Relaxed structures from a DFT study of interstitial Co in Al4Sb3As (P-43m)

They can include metastable forms and reference structures, such as a clean host or a free molecule. Learned potentials proposed many of the starting structures, and made any amorphous part.

A periodic cell (Al48As12CoSb36, charge +1, atomic moments summing to 1.9 μB), relaxed in r2SCAN+rVV10:
97
Lattice="6.0351 12.0703 6.0351 6.0351 6.0351 -12.0703 -6.0351 12.0703 -6.0351" pbc="T T T"
Al 1.429 19.536 -16.674
Sb 0.005 15.093 -15.083
Al 1.434 16.666 -13.502
Sb 3.018 9.055 -12.066
As -0.001 12.069 -12.068
Sb 3.012 15.093 -12.071
As -0.01 18.095 -12.057
Sb 3.018 21.118 -12.087
Al 4.592 10.636 -10.637
Al 1.445 13.515 -10.624
Al -1.46 16.644 -10.613
Al 4.585 16.649 -10.618
Al 1.435 19.54 -10.626
Al 4.6 22.702 -10.629
Sb 3.022 6.04 -9.055
Sb 6.048 9.053 -9.053
Sb 3.023 12.068 -9.057
Sb 6.039 15.08 -9.053
Sb 3.018 18.107 -9.057
Sb 0.003 21.122 -9.056
Sb 6.03 21.123 -9.055
Sb 3.022 24.135 -9.057
Sb -3.019 12.075 -9.048
Sb -0.002 15.082 -9.048
Al 4.593 7.468 -7.47
Al 1.458 10.608 -7.495
Al 7.467 10.635 -7.467
Al -1.435 13.503 -7.476
Al 4.582 13.519 -7.485
Al 1.452 16.651 -7.488
Al 7.482 16.657 -7.485
Al 4.585 19.553 -7.48
Al 1.45 22.69 -7.483
Al 7.479 22.693 -7.48
Al 4.591 25.585 -7.483
As 0.001 6.034 -6.035
Sb 3.022 9.047 -6.036
Sb -3.012 9.058 -6.03
As 0.014 12.06 -6.046
As 6.028 12.074 -6.027
Sb -3.02 15.086 -6.022
Sb 3.014 15.087 -6.032
Sb 9.053 15.082 -6.042
As 0.008 18.108 -6.042
As 6.034 18.101 -6.037
Sb 3.017 21.123 -6.033
Al 1.446 7.48 -4.589
Al -1.432 10.631 -4.601
Al 4.582 10.616 -4.584
Al 1.446 13.503 -4.601
Al 7.489 13.519 -4.584
Al -1.434 16.668 -4.602
Al 4.588 16.655 -4.586
Al 10.619 16.65 -4.584
Al 1.452 19.554 -4.581
Al 7.48 19.552 -4.589
Al 4.586 22.695 -4.585
Sb 0.006 3.02 -3.016
Sb 3.014 6.032 -3.013
Sb -0.001 9.058 -3.023
Sb -3.017 12.085 -3.018
Sb 3.014 12.07 -3.018
Co -3.012 15.086 -3.029
Sb -0.013 15.083 -3.018
Sb 6.038 15.089 -3.019
Sb -3.019 18.088 -3.019
Sb 3.013 18.099 -3.015
Sb -0.006 21.117 -3.017
Sb 6.031 21.119 -3.019
Al -1.459 7.494 -1.458
Al 4.586 7.482 -1.453
Al 1.452 10.615 -1.451
Al 4.59 13.518 -1.451
Al 1.451 22.686 -1.451
Al 1.433 4.602 -1.442
Al -1.429 13.498 -1.431
Al 1.443 16.667 -1.434
Al 7.486 16.66 -1.448
Al -1.436 19.545 -1.436
Al 4.586 19.55 -1.444
As -0.01 6.046 -0.009
Sb 3.019 9.046 0
As 0.009 12.058 0.01
As 6.034 12.066 -0.002
Sb 3.017 15.087 -0.004
Sb 9.051 15.083 -0.003
As 0.009 18.112 0.009
Al 1.436 7.477 1.433
Al 4.586 10.622 1.446
Al 7.482 13.516 1.445
Al 4.59 16.658 1.445
Al 1.452 13.524 1.452
Al 1.458 19.56 1.458
Sb 3.018 12.069 3.017
Sb 3.018 18.1 3.019
Al 4.583 13.525 4.583
As 6.026 12.06 6.027

A periodic cell (Al48As12CoSb36, charge -2, atomic moments summing to 0.8 μB), relaxed in r2SCAN+rVV10:
97
Lattice="6.0351 12.0703 6.0351 6.0351 6.0351 -12.0703 -6.0351 12.0703 -6.0351" pbc="T T T"
Sb 3.035 24.175 -15.058
Sb 3.05 18.094 -14.956
Al 1.403 16.65 -13.514
Al 4.623 19.556 -13.461
Sb 3.027 9.051 -12.065
As 0.02 12.072 -12.076
As 6.011 12.079 -12.069
Sb -3.017 15.085 -12.062
Sb 2.997 15.086 -12.075
As -0.032 18.097 -12.055
Sb 3.016 21.128 -12.054
As 6.001 24.122 -12.096
Al 4.611 10.601 -10.599
Al 1.439 13.529 -10.594
Al -1.454 16.641 -10.583
Al 4.589 16.645 -10.633
Al 1.439 19.543 -10.628
Al 4.588 22.689 -10.618
Al 7.456 25.533 -10.639
Sb 6.112 9.031 -9.071
Sb 6.04 15.079 -9.056
Sb 3.023 18.097 -9.065
Sb 6.056 21.118 -9.053
Sb 6.028 27.144 -9.074
Sb 3.023 6.038 -9.044
Sb 3.005 12.044 -9.046
Sb -0.029 15.063 -9
Sb 3.02 24.138 -9.044
Al 4.607 7.508 -7.497
Al 1.391 10.632 -7.468
Al 7.492 10.632 -7.484
Al -1.573 13.442 -7.522
Al 4.582 13.504 -7.492
Al 1.447 16.654 -7.486
Al 7.501 16.65 -7.481
Al 4.594 19.543 -7.494
Al 10.614 19.527 -7.473
Al 1.452 22.68 -7.476
Al 7.501 22.692 -7.476
Al 4.591 25.59 -7.476
Al -3.729 11.45 -6.64
Sb 9.076 15.065 -6.058
As 0.012 6.024 -6.029
Sb 3.002 9.058 -6.05
As 0.015 12.098 -6.008
As 6.036 12.07 -6.03
Sb 3.032 15.087 -6.041
Sb -2.98 15.209 -6.038
As 0.038 18.132 -6.041
As 6.049 18.102 -6.038
As 12.012 18.123 -6.002
Sb 3.016 21.086 -6.044
Co -2.297 12.762 -5.328
Al -1.581 10.579 -4.663
Al 1.432 7.506 -4.572
Al 4.58 10.616 -4.593
Al -4.517 13.461 -4.639
Al 1.463 13.52 -4.586
Al 7.498 13.52 -4.596
Al 4.599 16.649 -4.596
Al -1.419 16.729 -4.581
Al 10.608 16.658 -4.597
Al 7.492 19.555 -4.582
Al 4.594 22.672 -4.635
Al 1.377 19.62 -4.533
Sb 3.005 18.091 -3.063
Sb 2.97 24.073 -3.139
Sb -3.013 6.031 -3.017
Sb 2.992 6.035 -3.008
Sb 6.027 9.044 -3.019
Sb -0.03 9.105 -3.039
Sb 3.022 12.069 -3.013
Sb -0.009 15.087 -3.023
Sb 6.047 15.083 -3.013
Sb 6.014 21.112 -3.022
Sb 0.248 21.289 -2.856
Al -1.445 7.509 -1.464
Al 1.452 16.657 -1.455
Al 4.583 19.497 -1.472
Al -1.348 19.642 -1.546
Al 1.408 4.583 -1.447
Al 4.577 7.472 -1.437
Al 1.454 10.61 -1.444
Al 4.595 13.5 -1.445
Al 7.497 16.659 -1.44
Sb 2.968 20.985 -0.055
Sb 3.03 9.059 0.016
As 6.008 12.032 -0.004
As 0.039 12.065 0.033
Sb 3.026 15.084 -0.004
Al 1.459 7.47 1.441
Al 7.461 13.491 1.409
Al 4.683 10.504 1.527
Al 1.491 13.499 1.472
Al 4.595 16.65 1.452
Sb 3.056 12.025 3.006
Sb 6.031 15.056 3.014

A periodic cell (Al24As6CoSb18, atomic moments summing to 2.3 μB), relaxed in r2SCAN+rVV10:
49
Lattice="-6.0351 -6.0351 6.0351 -6.0351 6.0351 6.0351 -6.0351 0 -12.0703" pbc="T T T"
Sb -9.04 -0.01 -9.059
Al -7.463 1.453 -7.5
Sb -9.045 -3.033 -6.055
As -6.036 -0.016 -6.054
Sb -9.053 3.003 -6.056
Al -10.625 -4.588 -4.603
Al -7.476 -1.472 -4.605
Al -10.605 1.426 -4.604
Al -4.605 1.454 -4.613
Al -13.504 4.556 -4.594
Sb -3.016 -0.009 -3.065
Sb -12.062 -3.016 -3.037
Sb -9.04 -0.019 -3.035
Sb -12.056 2.984 -3.03
Sb -6.04 3.016 -3.035
Al -10.613 -1.458 -1.461
Al -4.575 -1.457 -1.471
Al -13.513 1.429 -1.46
Al -7.486 1.447 -1.472
Al -10.624 4.568 -1.464
Sb -9.049 -3.032 -0.02
As -12.071 -0.019 -0.015
As -6.029 -0.009 -0.025
Co -2.965 0.004 -0.002
Sb -9.058 3.003 -0.017
Al -13.527 -1.46 1.427
Al -7.478 -1.459 1.422
Al -10.624 1.43 1.428
Al -4.585 1.439 1.434
Al -7.476 4.573 1.415
Sb -6.019 -3.017 2.986
Sb -15.101 -0.015 2.995
Sb -9.043 -0.013 2.991
Sb -12.068 2.994 2.999
Sb -6.037 3.016 2.998
Al -7.475 -4.588 4.542
Al -4.58 -1.462 4.571
Al -10.625 -1.443 4.561
Al -13.528 1.431 4.561
Al -7.465 1.418 4.558
Al -4.585 4.574 4.565
Sb -9.046 -3.009 6.013
As -12.076 -0.009 6.011
As -6.018 -0.011 6.011
Sb -9.044 2.984 6.013
As -6.045 6.025 6.013
Al -7.471 -1.442 7.465
Al -10.626 1.419 7.463
Sb -9.051 -0.01 9.036

A periodic cell (Al24As6CoSb18, charge +1, net moment 2 μB), relaxed in HSE06:
49
Lattice="-6.0351 -6.0351 6.0351 -6.0351 6.0351 6.0351 -6.0351 0 -12.0703" pbc="T T T"
Sb -9.049 -0.008 -9.042
Al -7.49 1.438 -7.469
Al -10.616 4.579 -7.482
Sb -9.059 -3.022 -6.026
As -6.029 -0.001 -6.036
Sb -9.051 3.016 -6.025
Al -10.648 -4.608 -4.605
Al -7.47 -1.444 -4.597
Al -10.635 1.443 -4.597
Al -4.592 1.442 -4.582
Sb -12.067 -3.021 -3.014
Co -9.045 -3.024 -3.029
Sb -15.083 -0.003 -3.01
Sb -9.053 -0.01 -3.016
Sb -3.019 -0.003 -3.022
Sb -12.068 3.016 -3.015
Sb -6.035 3.015 -3.015
Al -10.634 -1.442 -1.432
Al -4.588 -1.433 -1.436
Al -13.51 1.441 -1.449
Al -7.468 1.442 -1.435
Al -10.626 4.582 -1.443
Sb -9.044 -3.022 -0.008
As -12.075 0.001 0.008
As -6.022 0.012 0.011
Sb -9.052 3.016 -0.006
Al -13.511 -1.455 1.448
Al -7.464 -1.436 1.444
Al -10.612 1.439 1.438
Al -4.574 1.46 1.467
Al -7.487 4.578 1.452
Sb -6.034 -3.017 3.02
Sb -15.085 0.013 3.02
Sb -9.053 -0.007 3.011
Sb -12.069 3.012 3.019
Sb -6.034 3.023 3.02
Al -7.492 -4.578 4.583
Al -10.609 -1.46 4.587
Al -4.604 -1.435 4.594
Al -13.487 1.425 4.611
Al -7.493 1.459 4.574
Sb -9.045 -3.016 6.046
As -12.051 -0.014 6.05
As -6.047 0.011 6.03
Sb -9.059 3.019 6.029
As -6.051 6.022 6.026
Al -7.479 -1.434 7.477
Al -10.611 1.457 7.493
Al -7.493 4.575 7.488

A periodic cell (Al24As6CoSb18, net moment 3 μB), relaxed in HSE06:
49
Lattice="-6.0351 -6.0351 6.0351 -6.0351 6.0351 6.0351 -6.0351 0 -12.0703" pbc="T T T"
Sb -9.041 -0.008 -9.041
Al -7.472 1.458 -7.482
Sb -9.069 -3.012 -6.02
As -6.022 0.025 -6.045
Sb -9.044 3.017 -6.03
Al -10.643 -4.608 -4.604
Al -13.512 -1.433 -4.59
Al -7.47 -1.444 -4.599
Al -10.627 1.455 -4.588
Al -4.582 1.464 -4.6
Sb -12.055 -3.014 -3.024
Co -9.048 -3.017 -3.023
Sb -6.046 -3.015 -3.008
Sb -15.079 -0.002 -3.002
Sb -9.053 -0.005 -3.015
Sb -3.024 -0.001 -3.03
Sb -12.075 3.021 -3.013
Al -10.633 -1.444 -1.43
Al -4.59 -1.432 -1.441
Al -13.519 1.463 -1.431
Al -7.476 1.454 -1.444
Al -10.626 4.588 -1.444
Sb -9.034 -3.012 -0.013
As -12.082 0.026 0.017
As -6.022 0.016 0.005
Sb -9.057 3.018 -0.001
Al -13.511 -1.447 1.449
Al -7.462 -1.435 1.447
Al -4.57 1.448 1.463
Al -10.629 1.457 1.451
Al -7.482 4.568 1.461
Sb -12.063 -3.014 3.017
Sb -6.035 -3.027 3.02
Sb -15.087 0.009 3.02
Sb -9.059 -0.009 3.009
Sb -6.036 3.003 3.021
Al -7.485 -4.608 4.582
Al -10.598 -1.469 4.599
Al -4.605 -1.434 4.592
Al -13.493 1.427 4.608
Al -7.5 1.448 4.579
Al -4.585 4.566 4.578
Sb -9.03 -3.03 6.046
As -6.045 0.016 6.034
Sb -9.075 3.007 6.032
As -6.051 5.993 6.015
As -12.05 -0.043 6.058
Al -10.618 1.428 7.494
Al -7.502 4.566 7.476

A periodic cell (Al24As6CoSb18, charge -1, net moment 2 μB), relaxed in HSE06:
49
Lattice="-6.0351 -6.0351 6.0351 -6.0351 6.0351 6.0351 -6.0351 0 -12.0703" pbc="T T T"
Sb -9.032 -0.007 -9.044
Al -7.452 1.482 -7.499
As -6.01 0.062 -6.058
Sb -9.077 -3.001 -6.009
Sb -9.035 3.017 -6.033
Al -10.648 -4.616 -4.619
Al -13.503 -1.431 -4.586
Al -7.458 -1.437 -4.614
Al -10.615 1.459 -4.581
Al -4.573 1.491 -4.615
Sb -12.029 -3.009 -3.037
Co -9.041 -3.011 -3.017
Sb -6.065 -3.007 -2.999
Sb -15.073 -0.006 -2.994
Sb -9.053 -0.012 -3.012
Sb -3.03 -0.003 -3.04
Sb -12.073 3.025 -3.012
Al -7.485 1.46 -1.451
Al -10.647 -1.437 -1.414
Al -4.597 -1.429 -1.444
Al -13.529 1.489 -1.418
Al -10.624 4.599 -1.447
Sb -9.024 -3.001 -0.025
As -6.023 0.018 0.004
As -12.097 0.065 0.031
Sb -9.065 3.019 -0.002
Al -13.514 -1.437 1.451
Al -7.463 -1.431 1.451
Al -4.568 1.435 1.46
Al -10.647 1.48 1.464
Al -7.479 4.554 1.471
Sb -12.063 -3.009 3.014
Sb -6.036 -3.033 3.022
Sb -15.088 0.019 3.019
Sb -9.07 -0.01 3.011
Sb -6.038 2.984 3.024
Al -7.481 -4.64 4.579
Al -10.584 -1.485 4.614
Al -4.604 -1.429 4.587
Al -13.488 1.422 4.618
Al -7.507 1.436 4.584
Al -4.589 4.553 4.568
As -6.044 0.019 6.033
Sb -9.098 2.994 6.032
As -6.061 5.954 5.999
Sb -9.01 -3.044 6.051
As -12.041 -0.08 6.071
Al -10.625 1.396 7.5
Al -7.516 4.552 7.464

A periodic cell (Al24As6CoSb18, charge -2, net moment 1 μB), relaxed in HSE06 with forces of up to 0.12 eV/Å left:
49
Lattice="-6.0351 -6.0351 6.0351 -6.0351 6.0351 6.0351 -6.0351 0 -12.0703" pbc="T T T"
Al -7.481 1.404 -7.55
Sb -9.03 -2.894 -6.051
Sb -9.121 2.857 -6.107
As -6.019 0.015 -6.047
Al -10.571 -4.662 -4.66
Al -7.481 -1.383 -4.577
Al -10.677 1.398 -4.589
Al -4.596 1.458 -4.574
Sb -12.035 -3.053 -3.065
Sb -3.015 -0.045 -3.065
Sb -9.088 -0.002 -2.986
Sb -12.117 2.989 -3.008
Al -4.589 -1.461 -1.469
Al -13.644 1.363 -1.499
Al -7.492 1.461 -1.459
Al -10.684 -1.461 -1.446
Al -10.657 4.544 -1.447
Al -15.83 -0.641 -0.642
Sb -9.074 -3.001 0.008
As -12.054 0.023 0.023
As -6.049 -0.015 -0.023
As -0.091 0.01 0.003
Sb -9.039 3.027 0.014
Co -14.366 0.694 0.706
Al -13.677 -1.504 1.355
Al -7.495 -1.448 1.447
Al -10.596 1.444 1.447
Al -4.687 1.481 1.475
Al -7.395 4.471 1.516
Sb -12.118 -2.986 2.982
Sb -6.041 -3.05 2.993
Sb -9.042 0.006 3.031
Sb -3.048 -0.024 2.958
Sb -12.093 3.005 3.002
Sb -15.082 -0.012 3.142
Sb -5.812 3.147 3.149
Al -7.4 1.516 4.473
Al -7.52 -4.614 4.557
Al -10.639 -1.461 4.569
Al -4.619 -1.436 4.554
Al -13.512 1.45 4.637
Sb -9.1 -3.068 5.997
As -12.083 -0.027 6.045
As -6.082 -0.018 6.001
Sb -9.046 2.986 5.976
Al -7.486 -1.518 7.423
Al -10.619 1.432 7.432
Al -7.504 4.554 7.457
Sb -9.087 -0.08 8.91

A periodic cell (Al24As6CoSb18, charge +3), relaxed in HSE06 with forces of up to 0.12 eV/Å left:
49
Lattice="-6.0351 -6.0351 6.0351 -6.0351 6.0351 6.0351 -6.0351 0 -12.0703" pbc="T T T"
Sb -9.04 0.004 -9.036
Al -7.495 1.464 -7.463
As -6.016 0.033 -6.076
Sb -9.102 -3.021 -5.958
Sb -9.059 3.036 -6.009
Al -10.742 -4.663 -4.684
Al -7.447 -1.378 -4.665
Al -10.671 1.442 -4.622
Al -4.616 1.469 -4.607
Sb -3.056 0.004 -3.063
Sb -11.998 -3.023 -3.035
Co -9.067 -3.002 -3.028
Sb -6.138 -3.015 -3.032
Sb -9.058 -0.059 -3.036
Sb -15.076 0.007 -2.99
Sb -12.079 3.038 -3.031
Al -10.638 4.612 -1.473
Al -10.657 -1.4 -1.41
Al -4.632 -1.392 -1.446
Al -7.463 1.441 -1.43
Al -13.509 1.465 -1.444
Sb -9.014 -3.027 -0.088
As -12.092 0.019 0.001
As -6.019 0.044 0.012
Sb -9.07 3.036 -0.041
Al -1.499 -1.467 1.43
Al -13.512 -1.421 1.444
Al -7.449 -1.389 1.435
Al -10.637 1.46 1.408
Al -7.498 4.574 1.443
Al -4.574 1.476 1.475
Sb -12.086 -3 3.013
Sb -6.049 -3.02 3.011
Sb -9.09 0.006 2.986
Sb -15.094 0.129 3.002
Sb -6.051 3.023 3.009
Al -7.525 1.478 4.547
Al -7.53 -4.578 4.559
Al -10.592 -1.471 4.587
Al -4.646 -1.392 4.588
Al -4.593 4.57 4.57
Al -13.42 1.372 4.664
As -6.078 0.043 6.006
Sb -9.109 3.024 5.99
As -6.108 5.982 5.969
Sb -9.024 -3.015 6.064
As -12.016 -0.05 6.079
Al -7.465 -1.392 7.466
Al -10.601 1.462 7.498

A periodic cell (Al24As6CoSb18, charge +3, net moment 2 μB), relaxed in HSE06 with forces of up to 0.10 eV/Å left:
49
Lattice="-6.0351 -6.0351 6.0351 -6.0351 6.0351 6.0351 -6.0351 0 -12.0703" pbc="T T T"
Al -7.512 1.457 -7.475
As -6.025 0.028 -6.072
Sb -9.085 -3.026 -6.026
Sb -9.059 3.023 -6.019
Al -10.724 -4.644 -4.669
Al -7.459 -1.373 -4.651
Al -10.658 1.45 -4.617
Al -4.608 1.463 -4.6
Sb -12.069 -3.024 -3.03
Co -9.066 -3.004 -3.027
Sb -6.073 -3.018 -3.026
Sb -15.087 0.004 -3.007
Sb -9.057 0.008 -3.027
Sb -3.042 0.008 -3.047
Sb -12.08 3.02 -3.034
Sb -6.048 3.023 -3.024
Al -13.514 1.456 -1.46
Al -10.636 4.61 -1.472
Al -10.667 -1.385 -1.425
Al -4.613 -1.389 -1.447
Al -7.469 1.455 -1.434
Sb -9.032 -3.023 -0.038
As -12.092 0.022 0.008
As -6.024 0.039 0.003
Sb -9.07 3.024 -0.033
Al -1.493 -1.451 1.436
Al -13.522 -1.424 1.444
Al -7.457 -1.387 1.433
Al -10.623 1.46 1.421
Al -7.509 4.583 1.448
Al -4.579 1.473 1.462
Sb -6.049 -3.023 3.011
Sb -9.074 0.004 2.991
Sb -3.022 0.001 3.023
Sb -15.094 0.056 3.006
Sb -6.045 3.016 3.009
Al -7.515 -4.576 4.566
Al -10.595 -1.457 4.58
Al -4.638 -1.39 4.583
Al -7.518 1.476 4.555
Al -13.432 1.375 4.657
As -6.07 0.041 6.011
Sb -9.098 3.016 6.001
As -6.09 5.994 5.985
Sb -9.033 -3.022 6.054
As -12.027 -0.049 6.074
Al -7.48 -1.387 7.461
Al -10.612 1.463 7.494
Al -10.622 -1.452 10.605

A periodic cell (Al24As6CoSb18, charge -3), relaxed in HSE06 with forces of up to 0.11 eV/Å left:
49
Lattice="-6.0351 -6.0351 6.0351 -6.0351 6.0351 6.0351 -6.0351 0 -12.0703" pbc="T T T"
Al -7.474 1.391 -7.556
Al -10.591 -1.48 -7.462
As -5.984 0.033 -6.058
Sb -9.144 2.814 -6.124
Sb -8.963 -2.91 -5.978
Al -10.557 -4.707 -4.702
Al -7.46 -1.328 -4.564
Al -10.684 1.38 -4.572
Al -4.595 1.486 -4.577
Sb -12.012 -3.073 -3.071
Sb -3.019 -0.038 -3.079
Sb -6.055 -3.009 -3.034
Sb -12.132 2.964 -2.984
Sb -9.09 0.006 -2.949
Al -4.582 -1.463 -1.474
Al -13.69 1.314 -1.477
Al -10.628 4.585 -1.5
Al -10.729 -1.42 -1.411
Al -7.488 1.482 -1.446
Al -15.832 -0.656 -0.654
Sb -9.074 -2.963 0.019
As -6.037 -0.012 -0.021
As -0.12 -0.021 -0.016
Sb -9.044 3.063 -0.001
As -12.074 0.07 0.067
Co -14.461 0.61 0.613
Al -13.733 -1.481 1.303
Al -10.581 1.466 1.446
Al -7.48 -1.438 1.47
Al -4.685 1.483 1.484
Al -7.391 4.469 1.513
Sb -6.018 -3.051 3.013
Sb -12.153 -2.961 2.957
Sb -9.043 0.011 3.05
Sb -3.053 -0.039 2.962
Sb -15.04 0.04 3.121
Sb -5.801 3.157 3.161
Al -7.528 -4.622 4.548
Al -7.387 1.512 4.482
Al -10.658 -1.466 4.562
Al -13.511 1.48 4.65
Sb -9.106 -3.074 5.989
As -12.088 -0.021 6.048
As -6.07 -0.038 6
Sb -9.042 2.981 5.979
Al -7.473 -1.541 7.414
Al -10.621 1.427 7.426
Al -7.503 4.536 7.469
Sb -9.096 -0.111 8.874

A periodic cell (Al24As6CoSb18, charge +2, net moment 3 μB), relaxed in HSE06 with forces of up to 0.15 eV/Å left:
49
Lattice="-6.0351 -6.0351 6.0351 -6.0351 6.0351 6.0351 -6.0351 0 -12.0703" pbc="T T T"
Al -7.501 1.454 -7.484
As -6.024 0.03 -6.067
Sb -9.089 -3.005 -6.018
Sb -9.064 3.028 -6.038
Al -10.693 -4.646 -4.655
Al -7.455 -1.402 -4.64
Al -10.658 1.454 -4.622
Al -4.601 1.461 -4.6
Sb -12.049 -3.003 -3.027
Co -9.067 -3.007 -3.025
Sb -6.064 -3.004 -3.02
Sb -15.088 0.007 -3.015
Sb -9.067 -0.002 -3.026
Sb -3.036 0.014 -3.043
Sb -12.084 3.027 -3.035
Al -13.527 1.463 -1.462
Al -10.646 4.577 -1.453
Al -10.684 -1.373 -1.404
Al -4.599 -1.406 -1.443
Al -7.466 1.454 -1.436
Sb -9.047 -3.006 -0.054
As -12.116 0.042 0.026
As -6.024 0.031 0.002
Sb -9.061 3.028 -0.02
Al -13.523 -1.458 1.44
Al -1.489 -1.459 1.435
Al -7.461 -1.414 1.425
Al -10.618 1.458 1.432
Al -4.578 1.475 1.461
Al -7.5 4.58 1.452
Sb -12.077 -3.008 3.012
Sb -6.049 -3.005 3.005
Sb -15.102 0.026 3.011
Sb -9.068 -0.003 2.991
Sb -3.02 0.003 3.02
Sb -6.046 3.025 3.009
Al -7.513 -4.559 4.564
Al -10.605 -1.458 4.58
Al -4.631 -1.41 4.577
Al -13.455 1.388 4.623
Al -7.513 1.472 4.554
Al -4.593 4.582 4.566
Sb -9.044 -3.006 6.046
As -6.065 0.03 6.01
Sb -9.081 3.025 6.006
As -6.091 6.007 5.989
As -12.04 -0.029 6.065
Al -7.482 -1.41 7.458
Al -10.614 1.474 7.487

A periodic cell (Al24As6CoSb18, charge -1), relaxed in HSE06:
49
Lattice="-6.0351 -6.0351 6.0351 -6.0351 6.0351 6.0351 -6.0351 0 -12.0703" pbc="T T T"
Al -7.494 1.415 -7.541
Sb -9.064 -2.965 -6.084
Sb -9.091 2.913 -6.078
As -6.047 0.002 -6.043
Al -10.607 -4.608 -4.6
Al -7.495 -1.443 -4.588
Al -10.67 1.41 -4.608
Al -4.595 1.441 -4.577
Sb -3.003 -0.049 -3.065
Sb -12.06 -3.031 -3.036
Sb -6.049 -3.024 -3.027
Sb -9.087 -0.01 -3.016
Sb -12.09 3.003 -3.034
Al -10.672 -1.462 -1.452
Al -4.577 -1.456 -1.459
Al -13.585 1.408 -1.537
Al -7.499 1.447 -1.462
Al -10.667 4.541 -1.442
Al -15.841 -0.631 -0.633
Sb -9.079 -3.025 -0.011
As -12.102 0.005 -0.003
As -6.048 -0.016 -0.025
As -0.062 0.043 0.033
Sb -9.055 3.018 0.003
Co -14.37 0.683 0.704
Al -13.587 -1.544 1.413
Al -7.507 -1.45 1.426
Al -10.626 1.442 1.442
Al -4.7 1.49 1.487
Al -7.396 4.455 1.518
Sb -12.074 -3.005 3.022
Sb -6.057 -3.045 2.976
Sb -9.054 0.001 3.016
Sb -3.057 -0.015 2.969
Sb -15.098 -0.046 3.081
Sb -5.791 3.174 3.17
Al -4.643 -1.45 4.537
Al -7.401 1.527 4.45
Al -7.51 -4.604 4.553
Al -10.614 -1.452 4.592
Al -13.513 1.436 4.596
Sb -9.086 -3.072 6.023
As -12.097 -0.035 6.04
As -6.085 -0.01 5.991
Sb -9.034 2.983 5.983
Al -7.49 -1.505 7.435
Al -10.633 1.438 7.432
Al -7.505 4.564 7.463
Sb -9.082 -0.046 8.947

A periodic cell (Al24As6CoSb18, charge -1, net moment 2 μB), relaxed in HSE06 with forces of up to 0.15 eV/Å left:
49
Lattice="-6.0351 -6.0351 6.0351 -6.0351 6.0351 6.0351 -6.0351 0 -12.0703" pbc="T T T"
Al -7.498 1.396 -7.544
As -6.021 0.013 -6.054
Sb -9.11 2.882 -6.098
Sb -9.063 -2.913 -6.036
Al -10.687 -4.632 -4.649
Al -7.474 -1.396 -4.58
Al -10.668 1.394 -4.6
Al -4.586 1.447 -4.58
Sb -3.014 -0.051 -3.072
Sb -12.084 -3.029 -3.039
Sb -6.046 -3.017 -3.03
Sb -9.071 0.005 -3.001
Sb -12.087 3.016 -3.036
Sb -6.044 3.02 -3.013
Al -13.586 1.385 -1.55
Al -10.641 -1.481 -1.47
Al -4.576 -1.46 -1.461
Al -7.489 1.447 -1.445
Al -10.648 4.539 -1.434
Al -15.88 -0.648 -0.645
Sb -9.062 -3.013 0.009
As -12.043 -0.007 0.004
As -6.045 -0.025 -0.022
As -0.119 0.007 -0.009
Sb -9.034 3.025 0.015
Co -14.367 0.71 0.728
Al -13.596 -1.573 1.376
Al -7.495 -1.446 1.446
Al -10.601 1.451 1.452
Al -4.7 1.485 1.477
Al -7.388 4.466 1.524
Sb -6.048 -3.05 2.989
Sb -9.049 0.004 3.024
Sb -3.054 -0.019 2.953
Sb -15.091 0.016 3.113
Sb -5.803 3.152 3.162
Al -7.538 -4.602 4.542
Al -4.636 -1.425 4.531
Al -7.401 1.516 4.461
Al -10.623 -1.449 4.588
Al -13.49 1.458 4.634
Sb -9.101 -3.07 6.008
As -6.084 -0.017 6.001
Sb -9.046 2.969 5.978
As -12.086 -0.029 6.051
Al -7.504 -1.503 7.422
Al -10.624 1.435 7.439
Al -7.528 4.552 7.451
Sb -9.085 -0.065 8.937

A periodic cell (Al24As6CoSb18, net moment 1 μB), relaxed in HSE06 with forces of up to 0.13 eV/Å left:
49
Lattice="-6.0351 -6.0351 6.0351 -6.0351 6.0351 6.0351 -6.0351 0 -12.0703" pbc="T T T"
Al -7.447 1.47 -7.549
Sb -9.022 -3.051 -6.06
As -6.032 -0.001 -6.087
Sb -8.991 3.045 -6.063
As -12.076 0.005 -6.015
Al -10.622 -4.794 -4.798
Al -7.47 -1.455 -4.613
Al -4.588 1.43 -4.632
Al -10.586 1.472 -4.622
Al -13.487 -1.474 -4.547
Sb -11.968 -3.11 -3.128
Sb -12.028 3.079 -3.095
Sb -6.031 -3.006 -3.029
Sb -15.058 -0.003 -2.984
Sb -9.039 0.004 -3.045
Sb -3.068 -0.023 -3.047
Sb -5.96 2.981 -2.979
Al -10.619 -1.491 -1.522
Al -13.42 1.511 -1.528
Al -10.586 4.598 -1.486
Al -4.604 -1.447 -1.428
Al -7.485 1.443 -1.447
Al -16.669 -1.249 -1.241
Sb -9.055 -3.013 -0.021
Co -14.747 -0.027 -0.007
As -12.041 -0.01 -0.04
As -6.045 0.014 0.026
As -0.299 0.008 -0.003
Sb -9.041 3.026 -0.006
Al -10.614 1.461 1.44
Al -13.405 -1.515 1.488
Al -7.497 -1.452 1.453
Al -1.605 -1.471 1.481
Al -4.635 1.492 1.507
Al -7.47 4.558 1.49
Sb -6.086 -3.028 3.048
Sb -15.037 -0.005 2.967
Sb -9.046 0.019 3.022
Sb -3.086 0.013 3.068
Sb -5.975 3.107 3.129
Al -7.649 -4.534 4.564
Al -4.623 -1.476 4.614
Al -10.623 -1.403 4.616
Al -13.512 1.466 4.569
Al -7.469 1.478 4.592
Sb -9.122 2.964 6.049
Sb -9.109 -2.967 6.09
As -12.105 0.004 6.059
Al -10.665 1.427 7.539
